DFT results

With r2SCAN+rVV10, we obtain for the reaction Hf(NMe2)4 → C8H23HfN4* + H* (by C-H scission; Hf(NMe2)4 = tetrakis(dimethylamido)hafnium) at a full inhibitor layer of trichloro(propyl)silane (bound by Si(nPr)Cl3 → SiC3H7* + 3 Cl*; 1.3 per nm²) on W (110), bare (A = 1.48 nm² per cell) (remark: the inhibitors move aside, over an unknown barrier) a Bader charge of the reacting W atom at the transition state of 0.25 e, a Bader charge of the reacting C atom at the transition state of 0.26 e and a Bader charge of the reacting H atom at the transition state of -0.25 e.